DFT results

Crystal; Space group; System; Functional; Remark; Result
Ca4Sn2N; -; (001) film, about 7 Å thick (on the ordered crystal's own axes), with Sr for the outermost Ca; GGA-PBEsol; -; "avg. NN distance rNN 2.681 Å; thickness d from the bottommost to the topmost atom 5.087 Å; nearest-neighbour distance from a substitution site to the rest of the slab 2.543 Å"
InCdTiCl6(11-20) surface; P312, no. 149; 6.6 Å film; HSE06 hybrid DFT; -; "avg. NN distance rNN 2.418 Å; slab thickness between the outermost nuclei 5.369 Å; min. internuclear distance 2.217 Å"
ZrAuGa; -; (110)-oriented film, about 13 Å thick, with Tl for the outermost Ga; GGA-PBEsol; -; "avg. NN distance rNN 2.704 Å; thickness d from the bottommost to the topmost atom 12.36 Å; nearest-neighbour distance from a substitution site to the rest of the slab 2.931 Å"
AgCu3Al3(11-20) surface; R3m, no. 160; 5.5 Å film; r2SCAN meta-GGA; doubtful: the cells may differ in a second way, such as a distortion that only some of them made, so their differences needn't come from the stated change; "avg. NN distance rNN 2.507 Å; slab thickness between the outermost nuclei 4.336 Å; min. internuclear distance 2.376 Å"
AlTiTaO6; P42nm; (100) surface, 6.9 Å film; HSE06 hybrid DFT; -; "avg. NN distance rNN 1.851 Å; slab thickness between the outermost nuclei 6.617 Å; min. internuclear distance 1.736 Å"
FeCoNi3(110) surface; I4mm, no. 107; 6.9 Å film; r2SCAN meta-GGA; -; "avg. NN distance rNN 2.413 Å; slab thickness between the outermost nuclei 5.405 Å; min. internuclear distance 2.403 Å"
Hf6GeAs2; P-62m; (10-10) surface, 18.7 Å film; r2SCAN meta-GGA; -; "avg. NN distance rNN 2.742 Å; slab thickness between the outermost nuclei 17.14 Å; min. internuclear distance 2.645 Å"
Pt2Al3; -; (11-20) film, about 8 Å thick, with Cu for the outermost Al; GGA-PBEsol; -; "avg. NN distance rNN 2.464 Å; thickness d from the bottommost to the topmost atom 6.150 Å; nearest-neighbour distance from a substitution site to the rest of the slab 2.542 Å"
Mg2La3Pt2AuIn; Amm2; (010) surface, 6.6 Å film; r2SCAN meta-GGA; -; "avg. NN distance rNN 2.864 Å; slab thickness between the outermost nuclei 5.277 Å; min. internuclear distance 2.819 Å"
Mg3Rh2Zn4(001) surface; C2/m, no. 12; 7.7 Å film; r2SCAN meta-GGA; -; "avg. NN distance rNN 2.612 Å; slab thickness between the outermost nuclei 6.564 Å; min. internuclear distance 2.604 Å"
Li3LaAs2; -; (10-10)-oriented film, about 11 Å thick, with Cu for the outermost Li; GGA-PBEsol; -; "avg. NN distance rNN 2.521 Å; thickness d from the bottommost to the topmost atom 9.741 Å; nearest-neighbour distance from a substitution site to the rest of the slab 2.263 Å"
YbZn2As2(11-20) surface; P-3m1, no. 164; 8.3 Å film; r2SCAN meta-GGA; -; "avg. NN distance rNN 2.560 Å; slab thickness between the outermost nuclei 6.509 Å; min. internuclear distance 2.463 Å"
Y2HfGa2(100) surface; P4/mbm, no. 127; 18.2 Å film; r2SCAN meta-GGA; -; "avg. NN distance rNN 2.802 Å; slab thickness between the outermost nuclei 16.96 Å; min. internuclear distance 2.601 Å"
Pd5S2(001) surface; C2/c, no. 15; 10.7 Å film; r2SCAN meta-GGA; -; "avg. NN distance rNN 2.298 Å; slab thickness between the outermost nuclei 10.20 Å; min. internuclear distance 2.207 Å"
RbO2; -; (100)-oriented film, about 10 Å thick, with Cs for the outermost Rb; GGA-PBEsol; -; "avg. NN distance rNN 1.804 Å; thickness d from the bottommost to the topmost atom 8.278 Å; nearest-neighbour distance from a substitution site to the rest of the slab 2.749 Å"
ScPd5Ag2; I4/mmm; (100) surface, 6.0 Å film; r2SCAN meta-GGA; -; "avg. NN distance rNN 2.739 Å; slab thickness between the outermost nuclei 4.160 Å; min. internuclear distance 2.685 Å"